Relaxed structures from a DFT study of Al on Hf's site in a stack of amorphous HfO2 between Ru(0001) electrodes

They can include metastable forms and reference structures, such as a clean host or a free molecule. Learned potentials proposed many of the starting structures, and made any amorphous part.

A periodic cell (AlHf42O86Ru75), relaxed in r2SCAN:
204
Lattice="9.7515 0 0 0.3751 9.7442 0 0.8912 0.2495 27.3937" pbc="T T T"
Ru 9.498 0.343 0.039
Ru 7.601 2.296 0.04
Ru 3.025 3.495 0.011
Ru 5.78 4.184 0.016
Ru 9.109 7.414 0.017
Ru 1.962 8.135 0.011
Ru 2.327 0.976 0.051
Ru 0.437 2.844 0.132
Ru 8.335 4.818 0.078
Ru 6.471 1.156 2.024
Ru 4.603 3.116 2.037
Ru 2.731 5.088 2
Ru 5.342 5.739 2.005
Ru 7.967 6.364 2.047
Ru 0.853 7.001 2.035
Ru 3.492 7.658 2.007
Ru 6.114 8.317 1.994
Ru 3.859 0.504 2.05
Ru 9.104 1.8 2.127
Ru 7.229 3.751 2.127
Ru 9.864 4.424 2.131
Ru 8.717 8.952 2.057
Ru 1.612 9.606 2.061
Ru 1.976 2.459 2.158
Ru 9.472 0.282 4.227
Ru 2.37 0.934 4.219
Ru 4.991 1.589 4.189
Ru 7.6 2.222 4.213
Ru 0.476 2.894 4.228
Ru 3.107 3.592 4.192
Ru 5.714 4.239 4.175
Ru 8.36 4.868 4.212
Ru 1.259 5.518 4.212
Ru 3.86 6.154 4.19
Ru 6.472 6.807 4.19
Ru 9.113 7.453 4.207
Ru 1.987 8.093 4.213
Ru 4.616 8.744 4.194
Ru 7.222 9.39 4.195
Ru 1.99 2.463 6.315
Ru 4.607 3.125 6.298
Ru 7.203 3.751 6.3
Ru 9.856 4.419 6.331
Ru 3.485 7.666 6.345
Ru 3.852 0.494 6.357
Ru 6.482 1.165 6.353
Ru 9.102 1.805 6.362
Ru 2.738 5.079 6.356
Ru 5.358 5.723 6.378
Ru 7.977 6.351 6.353
Ru 0.849 7.025 6.374
Ru 6.084 8.307 6.368
Ru 8.706 8.957 6.376
Ru 1.594 9.61 6.368
Ru 3.156 3.56 8.322
Ru 8.351 4.775 8.349
Ru 5 1.675 8.377
Ru 7.554 2.293 8.386
Ru 0.562 2.885 8.368
Ru 5.707 4.187 8.376
Ru 9.117 7.406 8.401
Ru 1.981 8.125 8.409
Ru 4.549 8.744 8.431
Ru 7.126 9.451 8.427
Ru 9.443 0.233 8.482
Ru 2.348 0.973 8.454
Ru 1.221 5.505 8.465
Ru 3.849 6.145 8.533
Ru 6.529 6.823 8.459
O 1.61 2.113 10.143
O 8.718 3.488 10.258
O 7.451 7.066 10.449
O 6.352 0.297 10.474
O 1.191 5.332 10.637
O 9.15 0.224 10.713
O 3.658 5.986 10.801
Hf 8.809 5.501 10.968
Hf 2.002 7.266 11.044
Hf 2.733 3.806 11.147
Hf 4.409 0.236 11.254
Hf 9.683 2.076 11.296
Hf 5.606 6.284 11.374
Hf 8.039 8.816 11.435
O 4.01 2.168 11.55
O 6.949 4.889 11.668
O 2.978 9.023 11.734
O 9.679 7.369 11.802
O 5.838 8.167 12.046
O 1.209 3.253 12.331
O 3.566 4.279 12.873
O 9.124 4.982 12.896
O 2.21 6.936 13.121
O 4.744 0.433 13.283
O 9.257 1.635 13.281
O 7.681 9.338 13.349
O 5.444 5.957 13.403
Hf 4.405 2.489 13.748
O 6.283 2.986 13.676
Hf 7.236 4.73 13.845
Al 5.983 8.612 13.83
Hf 2.656 9.212 13.842
O 2.32 1.474 13.865
Hf 9.922 6.563 13.926
Hf 3.609 5.873 14.314
O 7.9 6.813 14.268
Hf 0.889 2.871 14.384
O 4.27 8.075 14.417
O 10.46 8.656 14.402
O 1.49 4.953 14.59
Hf 8.41 0.56 14.814
O 8.834 3.702 15.132
O 4.156 4.132 15.262
O 4.39 1.54 15.684
O 6.339 8.531 15.655
O 6.836 5.057 15.814
O 9.953 1.406 15.939
O 2.662 9.396 15.913
O 9.682 6.504 15.998
O 2.713 6.722 16.122
O 7.318 1.547 16.156
O 1.941 3.059 16.274
O 8.842 8.905 16.372
Hf 4.644 9.398 16.441
Hf 7.459 6.91 16.485
Hf 1.089 8.282 16.602
Hf 1.438 5.076 16.672
Hf 7.88 3.51 16.903
Hf 4.056 3.099 16.979
O 5.385 6.512 17.644
Hf 0.952 1.92 17.798
O 5.894 3.502 17.818
O 3.152 4.746 17.841
Hf 7.519 0.258 17.879
O 5.532 0.561 17.935
O 9.932 3.944 17.87
O 7.925 5.365 18.009
O 1.193 6.693 18.09
O 3.874 8.76 18.167
O 0.999 9.6 18.187
O 3.003 1.754 18.253
Hf 3.389 6.782 18.376
O 7.563 8.047 18.363
O 8.473 2.02 18.451
Hf 6.044 5.176 19.002
Hf 4.331 0.717 19.595
Hf 9.53 5.498 19.587
O 4.312 5.969 20.049
O 8.648 9.744 19.997
O 2.489 7.549 20.069
O 1.518 4.807 20.227
Hf 1.064 8.965 20.201
O 7.371 6.143 20.283
O 10.404 1.538 20.409
O 9.544 7.401 20.399
O 5.546 8.665 20.366
O 8.569 3.953 20.473
O 6.129 1.388 20.592
Hf 7.504 8.134 20.555
Hf 8.339 1.993 20.748
O 5.758 4.044 20.691
O 3.591 2.486 20.842
O 3.228 9.71 20.798
Hf 3.105 4.545 21.276
Hf 4.052 7.719 21.398
Hf 2.01 1.407 22.045
Hf 7.103 5.021 22.007
Hf 5.312 2.431 22.148
O 5.813 6.725 22.239
O 1.222 9.235 22.224
O 2.892 6.231 22.435
O 7.297 2.997 22.461
O 8.926 5.68 22.603
O 8.838 1.234 22.712
O 1.934 3.418 22.675
O 7.689 8.5 22.659
O 4.651 4.185 22.947
O 3.978 1.154 22.962
O 4.087 8.33 23.373
Hf 9.38 9.059 23.526
O 1.726 1.256 24.145
O 6.928 5.264 24.14
Hf 6.137 7.413 24.122
O 10.349 7.429 24.236
Hf 7.964 2.181 24.323
Hf 2.616 6.912 24.303
O 5.965 2.326 24.456
Hf 9.113 5.769 24.522
O 9.332 3.623 24.556
Hf 3.583 0.249 24.718
Hf 1.621 3.225 24.673
Hf 5.261 4.241 24.891
O 8.408 0.377 25.148
O 1.624 5.3 25.067
O 4.562 6.272 25.055
O 7.88 7.336 25.197
O 5.691 9.077 25.25
O 3.521 3.356 25.361
O 2.678 8.598 25.414
Ru 5.904 1.894 27.348
Ru 2.035 5.678 27.33
Ru 4.73 6.356 27.286
Ru 7.449 7.04 27.286
Ru 5.525 9.027 27.324
Ru 8.181 9.703 27.307

A periodic cell (AlHf42O86Ru75), relaxed in r2SCAN:
204
Lattice="9.7515 0 0 0.3751 9.7442 0 0.8912 0.2495 27.3937" pbc="T T T"
Ru 9.407 0.307 0.039
Ru 2.941 3.459 0.011
Ru 5.696 4.148 0.034
Ru 9.02 7.375 0.024
Ru 1.885 8.105 0.01
Ru 2.249 0.939 0.062
Ru 7.51 2.261 0.055
Ru 0.353 2.811 0.129
Ru 8.251 4.784 0.085
Ru 6.383 1.123 2.04
Ru 4.511 3.083 2.047
Ru 2.645 5.051 2.004
Ru 5.254 5.703 2.025
Ru 0.768 6.966 2.037
Ru 3.401 7.622 2.017
Ru 6.025 8.28 2.01
Ru 3.77 0.468 2.061
Ru 9.012 1.766 2.131
Ru 1.886 2.428 2.149
Ru 7.14 3.715 2.142
Ru 9.773 4.39 2.133
Ru 7.881 6.327 2.058
Ru 8.628 8.916 2.066
Ru 1.519 9.569 2.068
Ru 9.375 0.246 4.223
Ru 2.275 0.898 4.212
Ru 4.895 1.559 4.198
Ru 7.504 2.188 4.223
Ru 0.381 2.864 4.221
Ru 3.013 3.557 4.204
Ru 5.617 4.196 4.188
Ru 8.267 4.83 4.221
Ru 1.169 5.483 4.212
Ru 3.763 6.113 4.204
Ru 6.382 6.772 4.205
Ru 9.021 7.418 4.218
Ru 1.893 8.054 4.218
Ru 4.521 8.708 4.204
Ru 7.13 9.354 4.203
Ru 1.877 2.417 6.291
Ru 4.504 3.106 6.34
Ru 7.1 3.72 6.317
Ru 9.759 4.393 6.341
Ru 3.747 0.462 6.36
Ru 6.38 1.128 6.363
Ru 9 1.772 6.359
Ru 2.646 5.039 6.397
Ru 5.266 5.689 6.398
Ru 7.884 6.312 6.357
Ru 0.751 6.987 6.384
Ru 3.387 7.627 6.355
Ru 5.989 8.274 6.373
Ru 8.618 8.924 6.385
Ru 1.497 9.573 6.361
Ru 0.425 2.867 8.339
Ru 2.264 0.897 8.429
Ru 4.914 1.635 8.383
Ru 7.445 2.243 8.381
Ru 3.01 3.469 8.377
Ru 5.622 4.158 8.398
Ru 8.26 4.729 8.377
Ru 8.984 7.38 8.431
Ru 1.887 8.1 8.404
Ru 4.465 8.712 8.44
Ru 7.047 9.424 8.432
Ru 9.371 0.225 8.487
Ru 1.143 5.501 8.471
Ru 3.777 6.121 8.525
Ru 6.43 6.791 8.478
O 1.754 2.371 9.974
O 8.778 3.521 10.35
O 7.607 7.143 10.372
O 6.408 0.351 10.488
O 1.238 5.387 10.636
O 9.219 0.294 10.713
O 3.693 6.05 10.818
Hf 8.884 5.538 10.977
Hf 2.039 7.351 11.03
Hf 2.857 3.956 11.164
Hf 4.486 0.302 11.295
Hf 9.84 2.131 11.267
Hf 5.677 6.363 11.263
O 4.084 2.269 11.482
Hf 8.103 8.894 11.455
O 7.003 5.004 11.704
O 3.009 9.092 11.686
O 9.756 7.427 11.818
O 5.959 8.181 12.048
O 1.347 3.311 12.317
O 3.727 4.387 12.874
O 9.212 5.031 12.921
O 2.292 6.995 13.123
O 9.325 1.713 13.236
O 4.56 0.49 13.258
O 7.74 9.368 13.366
O 5.576 6.139 13.477
Hf 4.455 2.535 13.735
O 6.34 3.029 13.651
Hf 2.863 9.311 13.811
O 2.357 1.574 13.886
Hf 7.327 4.739 13.854
Hf 10.026 6.653 13.89
Al 6.285 7.953 13.908
O 7.903 6.923 14.137
Hf 3.681 5.946 14.336
Hf 0.942 2.945 14.37
O 4.392 8.085 14.449
O 0.806 8.73 14.39
O 1.563 5.015 14.582
Hf 8.496 0.595 14.774
O 8.872 3.712 15.121
O 4.228 4.191 15.263
O 4.484 1.583 15.676
O 6.422 8.387 15.722
O 6.953 5.128 15.812
O 10.026 1.444 15.936
O 9.713 6.546 15.946
O 2.772 9.449 15.88
O 7.394 1.559 16.144
O 2.762 6.776 16.121
O 2.001 3.113 16.262
O 8.913 8.932 16.357
Hf 4.764 9.407 16.384
Hf 7.609 6.938 16.591
Hf 1.188 8.352 16.559
Hf 1.485 5.125 16.671
Hf 7.933 3.521 16.907
Hf 4.107 3.137 16.962
O 5.429 6.509 17.698
Hf 1.021 1.96 17.783
O 5.952 3.525 17.798
O 3.193 4.787 17.831
Hf 7.609 0.28 17.869
O 5.623 0.549 17.922
O 9.982 3.97 17.852
O 7.983 5.366 18.05
O 1.223 6.735 18.067
O 3.945 8.79 18.115
O 3.068 1.795 18.245
O 1.063 9.639 18.169
Hf 3.452 6.813 18.373
O 7.663 8.053 18.382
O 8.522 2.049 18.452
Hf 6.089 5.18 19.026
Hf 4.383 0.712 19.563
Hf 9.58 5.518 19.613
O 2.537 7.576 20.049
O 8.703 9.763 19.995
O 4.343 5.977 20.069
O 1.564 4.814 20.221
Hf 1.107 8.987 20.184
O 7.393 6.17 20.31
O 10.447 1.557 20.403
O 9.591 7.418 20.421
O 5.585 8.655 20.353
O 8.603 3.972 20.477
O 6.163 1.382 20.593
Hf 7.55 8.159 20.58
Hf 8.382 2.015 20.75
O 5.784 4.04 20.695
O 3.625 2.494 20.849
O 3.277 9.728 20.778
Hf 3.154 4.554 21.277
Hf 4.083 7.732 21.404
Hf 2.05 1.425 22.034
Hf 7.112 5.033 22.024
Hf 5.339 2.423 22.151
O 1.274 9.248 22.209
O 5.833 6.746 22.266
O 2.909 6.242 22.43
O 7.322 3.003 22.46
O 8.934 5.676 22.615
O 8.89 1.264 22.706
O 1.961 3.43 22.676
O 7.741 8.522 22.663
O 4.685 4.19 22.942
O 4 1.15 22.972
O 4.094 8.33 23.387
Hf 9.433 9.09 23.512
O 1.736 1.263 24.137
O 6.932 5.269 24.153
Hf 6.123 7.405 24.16
O 10.343 7.431 24.223
Hf 7.981 2.185 24.321
Hf 2.61 6.907 24.299
O 5.978 2.325 24.44
Hf 9.11 5.778 24.536
O 9.334 3.634 24.566
Hf 3.569 0.245 24.723
Hf 1.623 3.232 24.667
Hf 5.272 4.229 24.899
O 8.441 0.385 25.142
O 1.607 5.307 25.074
O 4.55 6.26 25.065
O 7.863 7.325 25.243
O 3.517 3.382 25.345
O 5.675 9.075 25.277
O 2.658 8.592 25.41
Ru 1.955 5.646 27.326
Ru 4.656 6.329 27.297
Ru 7.366 7.003 27.311
Ru 5.446 8.992 27.343
Ru 8.096 9.665 27.324
Ru 5.814 1.856 27.365

A periodic cell (AlHf42O86Ru75), relaxed in r2SCAN:
204
Lattice="9.7515 0 0 0.3751 9.7442 0 0.8912 0.2495 27.3937" pbc="T T T"
Ru 9.409 0.264 0.037
Ru 2.943 3.419 0.007
Ru 5.695 4.106 0.031
Ru 9.021 7.34 0.024
Ru 1.885 8.071 0.012
Ru 2.262 0.903 0.068
Ru 7.508 2.221 0.056
Ru 0.351 2.769 0.125
Ru 8.254 4.742 0.072
Ru 6.385 1.082 2.049
Ru 4.514 3.038 2.048
Ru 2.648 5.008 2.004
Ru 5.257 5.656 2.024
Ru 0.767 6.922 2.036
Ru 3.402 7.582 2.019
Ru 6.027 8.235 2.011
Ru 3.774 0.423 2.066
Ru 9.01 1.722 2.136
Ru 1.888 2.384 2.148
Ru 7.143 3.671 2.14
Ru 9.772 4.345 2.128
Ru 7.88 6.281 2.056
Ru 8.631 8.874 2.067
Ru 1.516 9.527 2.073
Ru 9.375 0.202 4.221
Ru 2.287 0.846 4.212
Ru 4.893 1.506 4.202
Ru 7.502 2.147 4.224
Ru 0.38 2.822 4.222
Ru 3.018 3.507 4.209
Ru 5.623 4.151 4.197
Ru 8.272 4.785 4.23
Ru 1.168 5.43 4.205
Ru 3.764 6.068 4.196
Ru 6.384 6.728 4.21
Ru 9.016 7.369 4.211
Ru 1.901 8.008 4.212
Ru 4.526 8.659 4.216
Ru 7.125 9.301 4.21
Ru 9.003 1.728 6.347
Ru 1.886 2.357 6.282
Ru 4.51 3.043 6.344
Ru 7.109 3.673 6.333
Ru 9.763 4.348 6.347
Ru 0.744 6.93 6.341
Ru 1.5 9.528 6.348
Ru 3.752 0.405 6.396
Ru 6.385 1.073 6.362
Ru 2.638 4.975 6.38
Ru 5.283 5.636 6.382
Ru 7.88 6.266 6.388
Ru 3.385 7.572 6.369
Ru 6.004 8.221 6.406
Ru 8.611 8.872 6.377
Ru 0.445 2.824 8.322
Ru 2.253 0.858 8.429
Ru 4.926 1.597 8.396
Ru 7.452 2.196 8.374
Ru 3.014 3.391 8.39
Ru 5.639 4.088 8.398
Ru 8.274 4.669 8.433
Ru 3.759 6.019 8.427
Ru 9.058 7.365 8.404
Ru 1.834 8.055 8.375
Ru 9.361 0.194 8.476
Ru 1.128 5.474 8.476
Ru 6.482 6.742 8.512
Ru 4.474 8.565 8.514
Ru 7.043 9.355 8.47
O 1.773 2.43 9.993
O 8.815 3.625 10.418
O 3.643 5.879 10.517
O 6.187 0.147 10.583
O 1.213 5.539 10.644
O 9.145 0.443 10.664
O 7.215 7.19 10.69
O 4.451 8.115 10.762
Hf 8.802 5.666 11.016
Hf 2.35 7.521 10.952
Hf 4.211 0.425 11.141
Hf 2.841 4.046 11.121
Hf 9.889 2.209 11.279
Hf 5.479 6.227 11.385
Hf 8.161 8.933 11.377
O 4.025 2.402 11.662
O 2.577 9.504 11.769
O 6.971 5.005 11.898
O 9.62 7.482 11.882
O 1.428 3.376 12.366
O 4.077 4.758 12.672
O 9.302 5.03 12.902
O 4.707 0.28 13.088
O 2.377 7.129 13.06
O 5.475 6.944 13.244
O 9.354 1.746 13.251
O 7.609 9.295 13.304
Hf 4.542 2.652 13.709
O 6.444 2.963 13.711
O 2.47 1.669 13.939
Hf 7.504 4.697 13.916
Hf 10.004 6.694 13.878
Al 5.936 8.594 13.923
Hf 2.66 9.438 13.858
Hf 3.68 6.144 14.317
O 7.994 6.766 14.318
Hf 0.982 2.999 14.362
O 10.5 8.777 14.39
O 1.65 5.111 14.539
O 4.183 8.341 14.669
Hf 8.421 0.633 14.757
O 4.205 4.25 15.118
O 8.963 3.842 15.183
O 4.52 1.649 15.606
O 6.35 8.567 15.704
O 6.844 5.072 15.787
O 9.947 1.546 15.883
O 9.779 6.599 15.977
O 2.599 9.64 16.009
O 7.366 1.61 16.124
O 2.755 6.844 16.131
O 2.016 3.158 16.223
O 8.882 8.996 16.317
Hf 7.471 6.942 16.5
Hf 4.625 9.535 16.464
Hf 1.475 5.171 16.646
Hf 1.119 8.365 16.609
Hf 4.125 3.205 16.899
Hf 7.948 3.534 16.949
O 5.451 6.553 17.635
Hf 1.034 1.957 17.705
O 5.943 3.55 17.804
O 3.22 4.832 17.769
Hf 7.575 0.291 17.863
O 5.599 0.604 17.941
O 10.012 3.975 17.852
O 7.979 5.394 17.994
O 1.243 6.739 18.097
O 3.114 1.819 18.161
O 3.903 8.818 18.171
O 0.989 9.671 18.194
O 7.658 8.076 18.339
O 8.518 2.065 18.43
Hf 3.435 6.849 18.379
Hf 6.087 5.217 19.012
Hf 4.393 0.783 19.6
Hf 9.59 5.544 19.597
O 4.355 6.019 20.038
O 8.672 9.792 19.994
O 2.528 7.603 20.069
O 1.576 4.849 20.218
Hf 1.101 9.021 20.208
O 7.405 6.19 20.275
O 10.438 1.573 20.434
O 8.604 3.995 20.442
O 9.587 7.448 20.408
O 5.593 8.712 20.355
O 6.164 1.434 20.603
Hf 7.548 8.178 20.577
O 5.785 4.083 20.68
Hf 8.385 2.039 20.752
O 3.633 2.52 20.841
O 3.276 9.764 20.785
Hf 3.156 4.579 21.29
Hf 4.09 7.772 21.4
Hf 7.121 5.064 22.006
Hf 2.055 1.452 22.05
Hf 5.351 2.463 22.173
O 5.85 6.784 22.235
O 1.272 9.272 22.226
O 7.343 3.044 22.448
O 2.928 6.271 22.425
O 8.945 5.703 22.591
O 8.868 1.272 22.709
O 1.978 3.457 22.682
O 7.744 8.535 22.663
O 4.701 4.23 22.934
O 4.009 1.18 22.976
O 4.108 8.355 23.38
Hf 9.43 9.106 23.529
O 1.744 1.285 24.142
O 6.942 5.303 24.13
Hf 6.142 7.429 24.144
O 10.358 7.445 24.213
Hf 7.992 2.212 24.32
Hf 2.626 6.927 24.299
O 5.99 2.353 24.407
O 9.346 3.662 24.545
Hf 9.123 5.796 24.517
Hf 3.582 0.268 24.731
Hf 1.635 3.251 24.694
Hf 5.292 4.259 24.908
O 1.622 5.325 25.068
O 4.566 6.278 25.057
O 8.454 0.414 25.154
O 7.88 7.344 25.235
O 3.54 3.405 25.328
O 5.685 9.083 25.277
O 2.675 8.606 25.409
Ru 1.955 5.611 27.324
Ru 4.661 6.303 27.294
Ru 7.366 6.97 27.307
Ru 5.45 8.951 27.346
Ru 8.092 9.624 27.337
Ru 5.804 1.815 27.372

A periodic cell (AlHf42O86Ru75), relaxed in r2SCAN:
204
Lattice="9.7515 0 0 0.3751 9.7442 0 0.8912 0.2495 27.3937" pbc="T T T"
Ru 9.402 0.286 0.028
Ru 7.505 2.245 0.05
Ru 2.937 3.441 0.004
Ru 5.694 4.128 0.03
Ru 9.016 7.36 0.018
Ru 1.881 8.09 0.005
Ru 2.254 0.924 0.058
Ru 0.347 2.791 0.123
Ru 8.251 4.763 0.072
Ru 6.38 1.106 2.037
Ru 4.508 3.061 2.041
Ru 2.642 5.031 1.998
Ru 5.252 5.68 2.019
Ru 0.762 6.946 2.029
Ru 3.396 7.604 2.011
Ru 6.023 8.259 2.005
Ru 3.767 0.449 2.056
Ru 9.006 1.745 2.129
Ru 1.882 2.409 2.143
Ru 7.138 3.696 2.14
Ru 9.765 4.37 2.127
Ru 7.876 6.304 2.052
Ru 8.627 8.897 2.059
Ru 1.513 9.552 2.062
Ru 9.372 0.229 4.214
Ru 2.275 0.877 4.206
Ru 4.891 1.536 4.191
Ru 7.5 2.17 4.218
Ru 0.374 2.847 4.216
Ru 3.011 3.531 4.2
Ru 5.615 4.177 4.19
Ru 8.267 4.813 4.225
Ru 1.161 5.458 4.202
Ru 3.759 6.092 4.185
Ru 6.379 6.751 4.201
Ru 9.012 7.396 4.205
Ru 1.89 8.034 4.205
Ru 4.52 8.687 4.197
Ru 7.121 9.331 4.197
Ru 8.998 1.756 6.346
Ru 1.871 2.389 6.281
Ru 4.502 3.073 6.334
Ru 7.102 3.701 6.325
Ru 9.756 4.373 6.344
Ru 0.737 6.961 6.338
Ru 3.379 7.601 6.342
Ru 1.493 9.552 6.349
Ru 3.745 0.438 6.376
Ru 6.379 1.104 6.354
Ru 2.631 5.005 6.368
Ru 5.276 5.665 6.374
Ru 7.873 6.298 6.387
Ru 6.007 8.247 6.374
Ru 8.606 8.898 6.367
Ru 0.42 2.853 8.338
Ru 2.262 0.874 8.433
Ru 4.919 1.623 8.383
Ru 7.449 2.225 8.368
Ru 3 3.424 8.364
Ru 5.635 4.126 8.388
Ru 8.261 4.71 8.415
Ru 3.75 6.064 8.413
Ru 9.041 7.398 8.403
Ru 1.855 8.079 8.383
Ru 4.454 8.644 8.42
Ru 9.342 0.212 8.464
Ru 1.118 5.51 8.478
Ru 6.459 6.77 8.517
Ru 7.031 9.368 8.457
O 1.749 2.402 9.979
O 8.858 3.603 10.393
O 3.628 5.857 10.476
O 6.093 0.126 10.557
O 9.038 0.428 10.633
O 1.183 5.58 10.669
O 7.144 7.169 10.77
Hf 8.763 5.662 11.026
Hf 2.349 7.511 11.006
Hf 2.752 4.044 11.098
Hf 4.133 0.394 11.153
Hf 9.868 2.145 11.278
O 4.44 8.014 11.254
Hf 5.423 6.138 11.426
Hf 8.069 8.926 11.391
O 3.989 2.428 11.542
O 2.47 9.526 11.735
O 6.959 4.897 11.796
O 9.563 7.502 11.898
O 1.334 3.388 12.357
O 3.943 4.728 12.65
O 9.192 5.109 12.952
O 4.44 0.488 13.094
O 2.345 7.137 13.114
O 9.299 1.704 13.242
O 7.503 9.268 13.327
O 5.642 6.441 13.464
Hf 4.454 2.581 13.646
O 6.345 3.025 13.705
Hf 2.86 9.43 13.812
O 2.381 1.689 13.949
Hf 7.363 4.734 13.896
Hf 10.026 6.73 13.877
Al 6.377 8.008 14.15
Hf 3.682 6.064 14.34
Hf 0.92 2.995 14.372
O 7.923 6.941 14.358
O 10.508 8.783 14.408
O 1.601 5.087 14.546
O 4.442 8.233 14.542
Hf 8.485 0.571 14.771
O 8.86 3.769 15.133
O 4.166 4.214 15.129
O 4.505 1.602 15.61
O 6.889 5.108 15.837
O 9.97 1.498 15.916
O 6.445 8.443 15.895
O 2.721 9.525 15.891
O 9.763 6.563 15.97
O 7.383 1.545 16.127
O 2.784 6.823 16.109
O 1.988 3.146 16.242
O 8.93 8.95 16.38
Hf 4.726 9.464 16.418
Hf 7.628 6.903 16.641
Hf 1.192 8.369 16.582
Hf 1.493 5.158 16.662
Hf 4.103 3.159 16.888
Hf 7.912 3.496 16.916
O 5.452 6.519 17.727
Hf 1.022 1.976 17.764
O 5.931 3.516 17.782
O 3.226 4.815 17.774
Hf 7.593 0.267 17.881
O 5.615 0.574 17.943
O 10.006 3.981 17.857
O 7.99 5.335 18.057
O 1.261 6.748 18.078
O 3.913 8.803 18.123
O 3.094 1.82 18.192
O 1.065 9.664 18.18
O 8.516 2.047 18.439
Hf 3.47 6.825 18.39
O 7.699 8.043 18.414
Hf 6.085 5.161 19.037
Hf 4.389 0.75 19.585
Hf 9.594 5.505 19.629
O 8.7 9.764 20.008
O 4.352 5.968 20.076
O 2.55 7.579 20.068
O 1.587 4.814 20.216
Hf 1.113 8.989 20.191
O 7.4 6.157 20.304
O 5.593 8.672 20.348
O 10.45 1.562 20.41
O 9.602 7.414 20.427
O 8.622 3.963 20.484
O 6.169 1.388 20.613
Hf 7.554 8.146 20.599
O 5.804 4.027 20.697
Hf 8.389 2.009 20.769
O 3.638 2.497 20.847
O 3.284 9.74 20.781
Hf 3.162 4.555 21.297
Hf 4.098 7.743 21.41
Hf 2.053 1.429 22.042
Hf 7.12 5.032 22.029
Hf 5.352 2.427 22.174
O 1.282 9.255 22.21
O 5.86 6.766 22.253
O 2.926 6.247 22.435
O 7.338 3.006 22.47
O 8.944 5.679 22.603
O 8.902 1.268 22.718
O 1.975 3.433 22.683
O 7.754 8.529 22.679
O 4.712 4.205 22.938
O 4.002 1.157 22.978
O 4.108 8.334 23.386
Hf 9.449 9.095 23.524
O 1.74 1.264 24.141
O 6.946 5.282 24.148
Hf 6.145 7.414 24.158
O 10.36 7.428 24.21
Hf 7.991 2.19 24.338
Hf 2.627 6.905 24.305
O 5.986 2.328 24.435
Hf 9.127 5.781 24.527
O 9.343 3.643 24.557
Hf 3.576 0.248 24.729
Hf 1.63 3.23 24.686
Hf 5.291 4.238 24.911
O 1.614 5.308 25.07
O 4.567 6.264 25.06
O 8.461 0.389 25.154
O 7.883 7.33 25.243
O 3.532 3.399 25.331
O 5.687 9.077 25.274
O 2.663 8.593 25.404
Ru 1.95 5.629 27.321
Ru 4.657 6.317 27.289
Ru 7.362 6.989 27.307
Ru 5.445 8.972 27.34
Ru 8.089 9.646 27.329
Ru 5.804 1.838 27.359
